First-principles data

We ran B3LYP-D4/C-PCM with no outer waters on [FeCl(H₂O)₅]+ in water (octahedral, quintet) and found that its highest harmonic vibrational frequency is 3831 cm-1. We ran ωB97M-V//ωB97X-D3(BJ) on Br⁻ formation from gas-phase RuBr₂(CO)₃⁻ by neutral loss of RuBr(CO)₃ (remark: not checked against measurements) and found that its energy of dissociation at 0 K is 1.93 eV.